the trigonal In3 P2 Sb1 (11-20) surface (space group P3m1) (6.5 Å thick layer) was studied in GGA-PBEsol, where its surface energy equals 0.55 J/m².
the cubic Al1 Ru1 (0 0 1) surface (space group P2<sub>1</sub>3) (7.1 Å thick layer) was studied in GGA-PBEsol (remark: doubtful: it includes the strain energy of another functional's geometry), where its surface energy equals 2.50 J/m².
the ThCr2Si2-type BaRh<sub>2</sub>As<sub>2</sub> (1 0 1) surface (space group I4/mmm) (11.5 Å thick layer) was studied in LDA, where its surface energy equals 1.14 J/m².
Within PET-OMat-S (machine-learned potential), the rhombohedral As1 In4 N1 P2 (11-20) surface (space group R3m) (10.1 Å thick layer) is found to have a surface energy of 0.37 J/m².
Within r²SCAN+rVV10, the hexagonal Ti2 Zr1 (11-20) surface (space group P-6m2) (11.7 Å thick layer) (remark: doubtful: it includes the strain energy of another functional's geometry) is found to have a surface energy of 2.25 J/m².
Within GGA-PBE, the antifluorite Mg<sub>2</sub>Pb (1 1 1) surface (12.0 Å thick layer) is found to have a surface energy of 0.39 J/m².
Within GGA-PBE, the rhombohedral Cs2 O1 (11-20) surface (space group R-3m) (6.4 Å thick layer) is found to have a surface energy of 0.16 J/m².
The (010) surface of PtPdTe4 (space group P21/c) (10.2 Å film) was studied in LDA (remark: doubtful: it includes the strain energy of another functional's geometry), where its surface energy equals 0.65 J/m².
Within LDA, the (001) surface of rutile TiO2 (space group P42/mnm) (5.8 Å film) is found to have a surface energy of 1.35 J/m². As measured, TiO2 (rutile, P42/mnm) has a mean surface energy of 2.2 J/m² (surface enthalpy).
Within GGA-PBEsol, the monoclinic Hf1 Ni4 W1 (1 0 0) surface (space group C2/m) (15.6 Å thick layer) is found to have a surface energy of 2.60 J/m².
Within r²SCAN, the orthorhombic O4 Si1 W1 (1 0 0) surface (space group Cmmm) (12.7 Å thick layer) is found to have a surface energy of 1.42 J/m².
the tetragonal As1 Li1 N4 Na1 P1 (1 0 0) surface (space group I-4) (4.9 Å thick layer) was studied in GGA-PBEsol, where its surface energy equals 1.39 J/m².
Within GGA-PBEsol, the (11-20) surface of Si3CGe2 (space group P3m1) (7.3 Å film) is found to have a surface energy of 0.71 J/m².
Within GGA-PBE, the orthorhombic Ba1 Sr1 (0 1 0) surface (space group Cmmm) (6.7 Å thick layer) (remark: doubtful: it includes the strain energy of another functional's geometry) is found to have a surface energy of 0.34 J/m².
the orthorhombic Ge1 N1 Na1 O1 (1 0 0) surface (space group Pca2<sub>1</sub>) (8.4 Å thick layer) was studied in GGA-PBEsol, where its surface energy equals 1.08 J/m².
Within PW91, the (001) surface of Ta2NbGe6 (space group C222) (13.5 Å film) (remark: doubtful: it includes the strain energy of another functional's geometry) is found to have a surface energy of 1.66 J/m².